Computed values

1. tetragonal Pd3Cd4Ga (I4/mcm, #140): a learned potential, quasi-harmonic to first order, on a structure that the potential relaxed and DFT didn't mean linear thermal expansion at 300 K by a learned potential 15.6 10⁻⁶/K, mean Grüneisen parameter at 300 K by a learned potential 2.16, thermal pressure coefficient at 300 K by a learned potential 4.97 MPa/K, thermal expansion along a at 300 K by a learned potential 12.1 10⁻⁶/K, thermal expansion along b at 300 K by a learned potential 12.1 10⁻⁶/K, thermal expansion along c at 300 K by a learned potential 22.6 10⁻⁶/K
2. trigonal CaZrNbN3 (P3m1, #156): r²SCAN density 6.03 g/cm³, cohesive energy 6.34 eV/atom, states at Fermi level 0.184 per eV per atom
3. Sc2(CN2)3 (C2/m): r2SCAN+D4 static dielectric constant 10.9
4. orthorhombic KAsO2 (Pbcm, #57): HSE06 computed band gap 5.02 eV
5. monoclinic NaPa3O8 (C2/m, #12), gap: HSE06, wavelength: 589, thickness: 500: r2SCAN+rVV10 with independent particles and HSE06's gap electronic permittivity by independent particles 4.74
6. orthorhombic Yb2InN (Cmcm, #63): r²SCAN computed band gap 0.00 eV
7. tetragonal MgPd2Cd2 (I4/mmm, #139), wavelength: 633, thickness: 10: PBEsol mean absorption of a small sphere in water from 400 to 700 nm 29.2 μm² per μm³, mean absorption of a small sphere in water from 700 to 1350 nm 2.5 μm² per μm³, mean ε2 of the transitions between bands from 800 to 2500 nm 21.6
8. CsAc(CO3)2 (R-3m): r²SCAN volume 18.1 Å³ per atom
9. cubic LiAuSb (F-43m, #216): r2SCAN+rVV10 formation energy -0.47 eV per atom
10. Ba4MgRh6Sb6 (Im-3m): a learned potential, quasi-harmonic to first order, on a structure that the potential relaxed and DFT didn't mean linear thermal expansion at 300 K by a learned potential 12.3 10⁻⁶/K, mean linear thermal expansion from 300 to 1000 K by a learned potential 12.6 10⁻⁶/K, mean Grüneisen parameter at 300 K by a learned potential 1.62, thermal pressure coefficient at 300 K by a learned potential 2.73 MPa/K, thermal expansion along a at 300 K by a learned potential 12.3 10⁻⁶/K, thermal expansion along b at 300 K by a learned potential 12.3 10⁻⁶/K
11. hexagonal NbB2 (P63/mmc, #194): r²SCAN volume 10.5 Å³ per atom
12. orthorhombic Na2GeS3 (Cmc21, #36): PBEsol net magnetic moment 0.00 μB per atom